Calculated properties

GeHf₅N₈ (Pm) / PET-MAD-S 1.6 (machine-learned potential) / ΔH_f -1.45 eV/atom
Ga₅AlN₅Sb (Cm) / LDA (remark: doubtful: it includes the strain energy of another functional's geometry) / ΔH_f -0.46 eV/atom
BaPbZr₂O₆ (Amm2) / PBE / ΔH_f -2.88 eV/atom
SiIn (P6₃mc) / PBE / ΔH_f 0.48 eV/atom